bare TiN(100), reaction SiMe3(NHSiMe3) → SiMe3* + NHSiMe3* (SiMe3(NHSiMe3) = hexamethyldisilazane), 1.16 nm² cell by r²SCAN+rVV10 (remark: crowded by its periodic images) -> Si–N separation at the saddle point for the bond that breaks 2.25 Å, lower bound on the imaginary frequency along the reaction coordinate at the transition state 149 cm-1, ΔE_ZPE of the transition state with respect to the isolated reactants 0.00 eV
amorphous La2O3 on amorphous HfO2, model's 28 O atoms bonded to four La in the amorphous La2O3 in a stack by PBEsol on HSE06 geometries (remark: atoms' shifts narrowly missed their lab check; one small model of the interface) -> mean O 1s chemical shift (initial state) from the average binding energy in the bulk-like region of the amorphous La2O3 0.05 eV, min ΔEB(O 1s, initial state) relative to the amorphous La2O3 interior mean -0.14 eV, max initial-state ΔEB(O 1s) relative to the average EB inside the amorphous La2O3 0.33 eV
p(2×1)-O/Mo(110) (0.5 ML, threefold hollow), O atom (bonded to H and C, and to 2 Mo of the surface) of intact adsorbed MeOH, surface coverage 0.89 nm⁻² by RPBE ΔSCF on r²SCAN+rVV10 geometries (remark: not checked against measurements) -> core-level O 1s binding-energy shift (relative to O bonded to H and C in gaseous MeOH, after adding the adsorbate-free surface's work function) -0.30 eV
Cu5Sn2S7 (space group C2), r2SCAN structure, axes b < c < a by r²SCAN + SOC + Boltzmann transport with a constant relaxation time (remark: the same calculation in r2SCAN missed its lab check on Hall coefficients for a constant mean free path) -> ordinary ⟨RH⟩ (295 K, B → 0, orientation average) 13.5 ×10⁻¹⁰ m³/C
GaN (space group P63mc), N vacancy at the prismatic stacking fault on (11-20), with a shift of 1/2[1-101], charge +1 by PBEsol on r²SCAN geometries (remark: not checked against measurements) -> segregation energy at the site closest to the fault plane (negative = bound) -0.443 eV
SiO2(101) surface in the α-cristobalite phase with a silanol number of 4.9 OH/nm² (single silanols), etch step (*NH)(*O)2SiF + H2O(g) → (*NH)(*O)SiF(OH) + *OH (H2O breaking the Si-O back bond; NH in place of one of the site's O neighbours), periodic slab with a lateral area of 1.63 nm² by HSE06-D3(BJ)//r²SCAN+rVV10 -> computed E_gap (thin slab, incl. surface states, before reaction) 6.91 eV, E_HOMO − E_vac of the slab before reaction -8.25 eV, vacuum-aligned LUMO level of the starting slab -1.34 eV, computed Eg of the thin slab at the TS, surface states included 6.63 eV, computed band gap of the thin slab with adsorbed products, including surface states 6.76 eV
heavily doped InGaZnO4 (R3m) in which 3.1×10²¹ hafnium atoms per cm³ replace 25% of the zinc atoms, crystal with separate Ga and Zn layers, neutral dopants in a periodic supercell, undoped r2SCAN lattice parameters, without SOC by LAK on r²SCAN geometries (remark: the same calculation in HSE06 missed its lab check) -> optical effective mass for E ∥ c (pure host, rigid bands, equal electron count) 1.04 m_0, in-plane (⊥ c) electron optical mass for the rigid-band host at equal carrier concentration 0.694 m_0
a-InZnO (In:Zn = 1:1), O vacancy (charge +1; the missing O was bonded to 3 In and 1 Zn; nearest metals Zn at 1.8 Å, In at 2.1 Å, In at 2.1 Å, In at 2.9 Å and In at 3.1 Å) by HSE06 on r²SCAN geometries (remark: not checked against measurements; a learned potential made the glass; it may ionize in a larger cell; this form is never the stable one in HSE06) -> In, Ga and H hyperfine-induced ESR width (SD of the full spectrum about its centre) 172.1 mT, standard deviation of the full EPR spectrum due to In, Ga and H hyperfine splittings excluding the largest-contributing nucleus 12.5 mT, fractional spin participation ratio in a supercell of approximately 160 atoms 0.067
gaseous SnCl2(NMe2)2, name: dichlorobis(dimethylamido)tin by ωB97X-D3(BJ) -> Sn–Cl distance (center to ligand) 2.314 Å, Sn–N distance (center to ligand) 1.984 Å, bond angle ∠(Cl–Sn–Cl) 106 degrees, smallest Cl–Sn–N valence angle 107 degrees, largest ∠Cl–Sn–N 114 degrees, bond angle ∠(N–Sn–N) 109 degrees
amorphous In-Ga-Zn oxide (In:Ga:Zn = 5:1:6), O atom (bonded to 1 In and 3 Zn; 3.23 Å from the defect) at an O vacancy holding two H (charge 0; as two H on metals; the missing O was bonded to 2 In and 1 Ga; nearest metals Ga at 1.8 Å, In at 2.1 Å, Zn at 3.0 Å, In at 3.2 Å and Zn at 3.4 Å) by LAK on r²SCAN geometries (remark: such values missed their lab check; a learned potential made the glass; includes a lasting rearrangement of the glass) -> C_Q (e²qQ/h) of ¹⁷O -1.68 MHz
Al adatom at a close-packed Cu(100) step by transition-state theory on PBEsol with r²SCAN+rVV10's prefactor (remark: the same calculation in r2SCAN+rVV10 missed its lab check on barriers) -> single-path hop rate of a step-attached adatom along the step foot at 25 °C 8.1e+06 s⁻¹, single-path hop rate of a step-attached adatom along the step foot at 100 °C 1.2e+08 s⁻¹, single-path hop rate of a step-attached adatom along the step foot at 250 °C 2.6e+09 s⁻¹, single-path hop rate of a step-attached adatom along the step foot at 400 °C 1.4e+10 s⁻¹
amorphous In-Ga-Zn-O (In:Ga:Zn = 4:2:3), In atom (with a share of the trapped electrons; neighbours O at 2.17, 2.20, 2.26 and 2.28 Å; nearest metal In at 3.18 Å; 5.02 Å from the defect) at interstitial H (charge -1; as a hydroxyl; nearest metals Zn at 2.5 Å, In at 2.7 Å, In at 2.7 Å, In at 2.9 Å and Ga at 3.1 Å) by DFT-r2SCAN (remark: such values missed their lab check, which had only other elements; a learned potential made the glass; it may ionize in a larger cell; metals trap two of the electrons, and in HSE06 such forms are almost never as stable as charge +1) -> ¹¹⁵In C_Q 217 MHz, asymmetry parameter of the nuclear quadrupole interaction 0.23